r2SCAN with HSE06's shift predicts that amorphous HfO2-BaO-GeO2 (molar ratio 59:28:13) (remark: a learned potential made the glass) has a calculated Tauc gap of 5.43 eV and a refractive index at 633 nm of 1.927.

r2SCAN with HSE06's shift gives amorphous Sn57Zn35W8 oxide (remark: a learned potential made the glass) a calculated Tauc gap of 2.83 eV and a refractive index at 633 nm of 2.064.

r2SCAN with HSE06's shift predicts that amorphous Te60S27Ge13 (remark: a learned potential made the glass; this method failed a lab check: Tauc gap, between like materials) has a calculated Tauc gap of 0.735 eV.

r2SCAN with HSE06's shift predicts that amorphous Si64Mg36 oxynitride with 29% N (remark: a learned potential made the glass) has a calculated Tauc gap of 5.33 eV and a refractive index at 633 nm of 1.710.

r2SCAN with HSE06's shift gives amorphous Al2O3-Y2O3 (molar ratio 50:50) (remark: a learned potential made the glass) a calculated Tauc gap of 5.60 eV and a refractive index at 633 nm of 1.842.

r2SCAN with HSE06's shift predicts that amorphous B0.53Si0.47O0.69N0.69 (remark: a learned potential made the glass) has a calculated Tauc gap of 4.68 eV and a refractive index at 633 nm of 1.717.

r2SCAN with HSE06's shift predicts that amorphous La2O3-Al2O3-Ta2O5-TiO2 (molar ratio 49.5:15.3:15.3:19.8) (remark: a learned potential made the glass) has a calculated Tauc gap of 4.91 eV and a refractive index at 633 nm of 2.041.

r2SCAN with HSE06's shift predicts that amorphous B2O3-Li2O-SiO2 (molar ratio 52.2:21.7:26.1) (remark: a learned potential made the glass) has a calculated Tauc gap of 7.51 eV and a refractive index at 633 nm of 1.512.

r2SCAN with HSE06's shift predicts that amorphous Hf0.63Zr0.25La0.12O0.95N0.66 (remark: a learned potential made the glass) has a calculated Tauc gap of 3.32 eV and a refractive index at 633 nm of 2.429.

r2SCAN with HSE06's shift gives amorphous La2O3-Al2O3-SiO2 (molar ratio 62.9:27.6:9.5) (remark: a learned potential made the glass) a calculated Tauc gap of 5.42 eV and a refractive index at 633 nm of 1.952.

r2SCAN with HSE06's shift gives amorphous SiO2-Al2O3-B2O3 (molar ratio 66.7:20.7:12.7) (remark: a learned potential made the glass) a calculated Tauc gap of 6.88 eV and a refractive index at 633 nm of 1.511.

r2SCAN with HSE06's shift predicts that amorphous Hf0.64Sc0.28Al0.08O1.28N0.36 (remark: a learned potential made the glass) has a calculated Tauc gap of 3.93 eV and a refractive index at 633 nm of 2.225.

r2SCAN with HSE06's shift predicts that amorphous Hf0.68Y0.32O1.58N0.18 (remark: a learned potential made the glass) has a calculated Tauc gap of 4.26 eV and a refractive index at 633 nm of 2.132.

r2SCAN with HSE06's shift predicts that amorphous Ge34Se33Te33 (remark: a learned potential made the glass; this method failed a lab check: Tauc gap, between like materials) has a calculated Tauc gap of 0.851 eV.

r2SCAN with HSE06's shift gives amorphous TiO2-Ta2O5 (molar ratio 95.3:4.7) (remark: a learned potential made the glass) a calculated Tauc gap of 4.06 eV and a refractive index at 633 nm of 2.427.

r2SCAN with HSE06's shift gives amorphous Si87Al8B5 oxynitride with 46% N (remark: a learned potential made the glass) a calculated Tauc gap of 5.11 eV and a refractive index at 633 nm of 1.753.

r2SCAN with HSE06's shift predicts that amorphous Nb71Ti19Ta10 oxide (remark: a learned potential made the glass) has a calculated Tauc gap of 4.18 eV and a refractive index at 633 nm of 2.215.

r2SCAN with HSE06's shift predicts that amorphous Ge40Ga16Te44 (remark: a learned potential made the glass; this method failed a lab check: Tauc gap, between like materials) has a calculated Tauc gap of 0.488 eV.

r2SCAN with HSE06's shift predicts that amorphous Hf43Al33Ti24 oxide (remark: a learned potential made the glass) has a calculated Tauc gap of 4.35 eV and a refractive index at 633 nm of 2.049.

r2SCAN with HSE06's shift predicts that amorphous In2O3-Al2O3-SnO2 (molar ratio 41.9:19.4:38.7) (remark: a learned potential made the glass) has a calculated Tauc gap of 2.49 eV and a refractive index at 633 nm of 2.017.

r2SCAN with HSE06's shift predicts that amorphous Hf42Si24Zr23Al11 oxide (remark: a learned potential made the glass) has a calculated Tauc gap of 5.60 eV and a refractive index at 633 nm of 1.911.

r2SCAN with HSE06's shift predicts that amorphous Te43Ge38In19 (remark: a learned potential made the glass; this method failed a lab check: Tauc gap, between like materials) has a calculated Tauc gap of 0.264 eV.

r2SCAN with HSE06's shift gives amorphous Nb47Al40Ti13 oxide (remark: a learned potential made the glass) a calculated Tauc gap of 4.24 eV and a refractive index at 633 nm of 2.034.

r2SCAN with HSE06's shift gives amorphous HfO2-SrO-Y2O3 (molar ratio 57.6:37.7:4.7) (remark: a learned potential made the glass) a calculated Tauc gap of 5.46 eV and a refractive index at 633 nm of 1.926.